[rev-vdW-DF2//r²SCAN+rVV10] Ru (0001), bare, reaction [C2H3O2]* + Ru(cymene)(chd) → [C2H3O2]Ru(cymene)* + chd (Ru(cymene)(chd) = (1,3-cyclohexadiene)(p-cymene)ruthenium) at a full inhibitor layer of acetic acid (bound by AcOH → C2H3O2* + ½ H2; 7.6 per nm²), less one molecule per cell,, supercell area of 1.57 nm² (remark: not checked against measurements): reaction energy (from the separated reactants to the separated products) = 2.60 eV
[optB88-vdW//rev-vdW-DF2] H atom transfer from adsorbed CH3C(CH2)NH2 to the Si-terminated CoSi2(111) surface, leaving CH2C(CH2)NH2* (remark: not checked against measurements): reaction energy (each species adsorbed separately) = -0.07 eV
[HSE06-D3(BJ)//r²SCAN+rVV10] amorphous TiO2 with 4.1 OH/nm², reaction BuPO3H2 → O2P(OH)Bu* + H* (by O-H scission; BuPO3H2 = butylphosphonic acid), supercell area of 1.46 nm² (remark: not checked against measurements; one patch of a glass that a learned potential made): reaction energy (from the separated reactants to the adsorbed products) = -2.43 eV
[rev-vdW-DF2//r²SCAN+rVV10] Mo (110), bare, reaction MoO2Cl2 → MoO2Cl2* (between the inhibitors) at a full inhibitor layer of pivalic acid (bound by tBuCOOH → C5H9O* + O* + ½ H2; 2.6 per nm²), supercell area of 1.54 nm² (remark: not checked against measurements; the inhibitors move aside, over an unknown barrier): reaction energy (from the separated reactants to the adsorbed products) = -1.92 eV
[RPBE//rev-vdW-DF2] SiHF* → SiF* + H* on Ir(211) (remark: not checked against measurements): reaction energy (each species adsorbed separately) = -1.49 eV
[optB88-vdW//r²SCAN+rVV10] H-passivated Si(100)-2×1 with each dimer atom bonded to one H, reaction Si-H* + MoCl5 → Si-MoCl4* + HCl at a full inhibitor layer of butylphosphonic acid (bound by BuPO3H2 + H* → PC4H10O3* + H2; 5.1 per nm²), less one molecule per cell,, supercell area of 1.18 nm² (remark: not checked against measurements): reaction energy (from the separated reactants to the adsorbed products) = 2.30 eV
[HSE06-D3(BJ)//r²SCAN+rVV10] a-Si3N4 (4.3 NH2/nm², 4.3 NH/nm²) after the reaction N-H* + MoF6 → N-MoF5* + HF, reaction MoF5* + H2 → MoHF4* + HF, supercell area of 1.16 nm² (remark: not checked against measurements; its edge-sharing tetrahedra may be unusually reactive; one patch of a glass that a learned potential made; the precursor's own reaction is doubtful; the slab has a lower form): reaction energy (from the separated reactants to the adsorbed products) = 0.41 eV, reaction energy (from the separated reactants to the separated products) = 1.07 eV, reaction energy (from the separated reactants to the separated products, with the surface annealed) = 0.54 eV, desorption energy of the gaseous product = 0.66 eV
[RPBE//rev-vdW-DF2] elementary step *SiI + *H → *HI + *Si on the Ni-terminated (100) surface of δ-phase Ni2Si (b < a < c setting) (remark: not checked against measurements; a bond is so stretched that an adsorbate may be little more than its pieces; the surface itself rearranges): reaction energy (each species adsorbed separately) = 0.70 eV
[r²SCAN+rVV10//rev-vdW-DF2] Cu(CH3CH(CH3)NC(CH3)NC(CH3)CH3)* → Cu* + CH3CH(CH3)NC(CH3)NC(CH3)CH3* on Cu(111) (remark: this method puts whole depositions too far uphill): reaction energy (each species adsorbed separately) = 0.73 eV
[ωB97M-V//r²SCAN+rVV10] amorphous Al2O3 with 7.2 OH/nm², reaction C10H23OSi* + H* → C10H24OSi at a full inhibitor layer of (dimethylamino)dimethyl(octyl)silane (bound by SiMe2(nOct)(NMe2) + H* → SiC10H23* + C2H7N; 2.7 per nm²), supercell area of 1.11 nm² (remark: r2SCAN+rVV10 missed its lab check on layers' densities and losses; one patch of a glass that a learned potential made; the slab has a lower form): reaction energy (to the adsorbed products) = 0.27 eV, reaction energy (to the separated products) = 2.17 eV, desorption energy of the gaseous product = 1.90 eV
[r²SCAN+rVV10] a-Si2N2O with mixed termination (1.7 NH2 + 3.4 OH + 3.4 NH per nm²), reaction O-H* + SiCl4 → O-SiCl3* + HCl, supercell area of 1.18 nm² (remark: not checked against measurements; its edge-sharing tetrahedra may be unusually reactive; one patch of a glass that a learned potential made; the slab has a lower form): reaction energy (from the separated reactants to the adsorbed products) = -0.63 eV, reaction energy (from the separated reactants to the separated products) = -0.60 eV, desorption energy of the gaseous product = 0.02 eV
[r²SCAN+rVV10//rev-vdW-DF2] CH3CNCH3_ad → CH3NCCH2_ad + H_ad on RhSi(011) (MnP-type, Si-terminated, axes b < a < c) (remark: not checked against measurements): reaction energy (each species adsorbed separately) = 0.31 eV
[r²SCAN+rVV10//rev-vdW-DF2] Ti(NH2)I3(a) → TiI3(a) + NH2(a), TiN(100), N/Ti termination (remark: this method puts whole depositions too far uphill): reaction energy (each species adsorbed separately) = 1.45 eV
[optB88-vdW//r²SCAN+rVV10] methylated amorphous SiO2 with 2.8 Si-CH3/nm² and 1.4 OH/nm² (model of SiOCH), reaction O-H* + MoOF4 → O-MoF4(OH)*, supercell area of 1.45 nm² (remark: not checked against measurements; one patch of a glass that a learned potential made; the slab may have a lower form): reaction energy (from the separated reactants to the adsorbed products) = -0.39 eV
[r²SCAN+rVV10] amorphous HfO2 with 6.7 OH per nm², reaction O-H* + HfCl4 → O-HfCl3* + HCl at a full inhibitor layer of trimethoxy(phenyl)silane (bound by SiPh(OMe)3 + H* → SiC8H11O2* + CH4O; 2.5 per nm²), 1.19 nm² cell (remark: not checked against measurements; one patch of a glass that a learned potential made; other bonds change too): reaction energy (from the separated reactants to the adsorbed products) = 0.16 eV, reaction energy (from the separated reactants to the separated products) = 0.29 eV
[r²SCAN+rVV10//rev-vdW-DF2] fragmentation of adsorbed Mo(CO)4 into Mo(CO)3 and CO adspecies on Si-terminated Mo5Si3(110) (remark: this method puts whole depositions too far uphill): reaction energy (each species adsorbed separately) = -0.31 eV